DFT results

According to r²SCAN, cleavage through a sheet of Te on Al sites in the (111) plane of Al in Fm-3m (3.63 Te per nm² or 1 per 4 primitive cells of the plane, neutral cell, cut between atomic planes 2.30 Å apart) (remark: not checked against measurements; the guests' form in the crystal is probably only metastable) has a relaxed cleavage energy (sum over both faces) of 0.368 J/m².
According to r2SCAN+rVV10 on r2SCAN geometries, cleavage on the (310) plane of Cu in Fm-3m, no. 225 (cut across the 0.56 Å interlayer gap) (remark: not checked against measurements) has a relaxed cleavage energy (sum over both faces, 1×1 cell) of 4.40 J/m², an unrelaxed cleavage energy (total for both faces) of 4.53 J/m² and a σ_max of the rigid traction–separation curve (estimated at the r²SCAN peak position) of 24.7 GPa.
At the PBEsol on rescaled r2SCAN geometries level, cleavage on the (100) plane of Ru in Fm-3m, no. 225 (cut across the 1.89 Å interlayer gap) (remark: not checked against measurements; may be of another magnetic state) shows a relaxed cleavage energy (sum over both faces, 1×1 cell) of 6.90 J/m², an unrelaxed cleavage energy (total for both faces) of 7.17 J/m² and a σ_max of the rigid traction–separation curve (estimated at the r²SCAN peak position) of 46.1 GPa.
According to r²SCAN, cleavage on the (100) plane of IrAl in Pm-3m, no. 221 (stepped fracture surface, lateral cell size 4.23 Å by 4.23 Å) (remark: not checked against measurements) has an ideal work of separation to form two relaxed surfaces in the most favorable configuration found with r2SCAN of 4.90 J/m².
According to PBEsol, cleavage through a sheet of Pd on Co sites in the (0001) plane of Co in P63/mmc, no. 194 (Pd coverage 4.78 atoms nm⁻² or 1 per 4 primitive 1×1 cells, no net cell charge, cleavage through a 1.98 Å interlayer gap) (remark: not checked against measurements) has a relaxed cleavage energy (sum over both faces) of 4.55 J/m².
According to PBEsol on rescaled r2SCAN geometries, cleavage on the (111) plane of PtAl2 in Fm-3m, no. 225 (fluorite structure, cleaved between atomic layers 1.70 Å apart, both surfaces Al-terminated) (remark: not checked against measurements) has a relaxed cleavage energy (sum over both faces, 1×1 cell) of 2.60 J/m², an unrelaxed cleavage energy (total for both faces) of 2.79 J/m² and a σ_max of the rigid traction–separation curve (estimated at the r²SCAN peak position) of 18.3 GPa.
At the r2SCAN+rVV10 on r2SCAN geometries level, cleavage on the (211) plane of NbC in Fm-3m, no. 225 (a cut that shares one atomic plane's atoms between the two sides, with C outermost on one side and Nb on the other) (remark: not checked against measurements; may depend on the slab's thickness; r2SCAN probably overstates the clean faces' magnetism) shows a relaxed cleavage energy (sum over both faces, 1×1 cell) of 6.42 J/m².
At the r²SCAN level, cleavage through a sheet of In on Au sites in the (111) plane of Au in Fm-3m, no. 225 (In coverage 3.39 atoms nm⁻² or 1 per 4 primitive 1×1 cells, no net cell charge, cleavage through a 2.38 Å interlayer gap) (remark: not checked against measurements) shows a relaxed cleavage energy (sum over both faces) of 1.469 J/m².
According to PBEsol on rescaled r2SCAN geometries, cleavage on the (311) plane of CaF2 in Fm-3m (fluorite-type structure, a corrugated cut whose sides interlock by 0.82 Å, with F outermost on both sides) (remark: not checked against measurements) has a relaxed cleavage energy (sum over both faces, 1×1 cell) of 1.44 J/m².
According to r²SCAN, cleavage on the (11-20) plane of AlN in P63mc, no. 186 (WZ, layer spacing at cut 1.55 Å, both faces Al–N terminated) (remark: not checked against measurements) has a relaxed cleavage energy (sum over both faces, 1×1 cell) of 5.07 J/m², an unrelaxed cleavage energy (total for both faces) of 6.03 J/m², a peak tensile stress in unrelaxed cleavage of 45.9 GPa, an opening displacement at peak traction of 0.51 Å and a rigid W_sep per broken bond of 2.52 eV.
According to r2SCAN+rVV10 on r2SCAN geometries, cleavage on the (100) plane of Ag in Fm-3m (cut between atomic planes 2.05 Å apart) (remark: not checked against measurements) has a relaxed cleavage energy (sum over both faces, 1×1 cell) of 2.55 J/m², an unrelaxed cleavage energy (total for both faces) of 2.57 J/m² and a σ_max of the rigid traction–separation curve (estimated at the r²SCAN peak position) of 14.3 GPa.
According to RPBE on rescaled r2SCAN geometries, cleavage through a sheet of Li on Rh sites in the (111) plane of Rh in Fm-3m, no. 225 (Li coverage 4.0 atoms nm⁻² or 1 per 4 primitive 1×1 cells, no net cell charge, cleavage through a 2.19 Å interlayer gap) (remark: not checked against measurements; may be of another magnetic state) has a relaxed cleavage energy (sum over both faces) of 3.46 J/m².
At the PBEsol on rescaled r2SCAN geometries level, cleavage on the (111) plane of NaCl in Fm-3m, no. 225 (split across an interplanar gap of 1.62 Å, exposing sodium on one face and chlorine on the opposite face) (remark: not checked against measurements; may depend on the slab's thickness; may be of another magnetic state) shows a relaxed cleavage energy (sum over both faces, 1×1 cell) of 3.17 J/m² and an unrelaxed cleavage energy (total for both faces) of 3.36 J/m².